When the band of the rock of CH3 bonded to Si (the 3rd highest in wavenumber of 3 such; one mode per cell) at the reacting site before the step O-SiMe3* + ZnEt2 → O-ZnEt* + SiMe3Et (earlier: SiMe3(NMe2) binds at O-H and loses NMe2 as HNMe2) on alpha-cristobalite SiO$_{2}$ (101) surface carrying 4.9 × 10¹⁴ single silanols/cm² (in-plane cell area of 1.6 nm²) is calculated with rev-vdW-DF2 (remark: such values missed their lab check in r2SCAN+rVV10; less sure, as it couples to atoms that were held), the harmonic frequency is 659 cm^-1.